{"formula": "CeNi2O4", "sg": "P4/nmm", "case": "ion: O, by: vacancy, directions: 1", "xc": "a learned potential (on structures that it relaxed and DFT didn't)", "migration barrier for O by vacancies along the easiest path, by a learned potential [eV]": 0.41}
{"formula": "CuZn2ScO4", "sg": "P-3m1, #164", "case": "ion: O, by: vacancy, directions: 1", "xc": "a learned potential (on structures that it relaxed and DFT didn't)", "migration barrier for O by vacancies along the easiest path, by a learned potential [eV]": 0.87}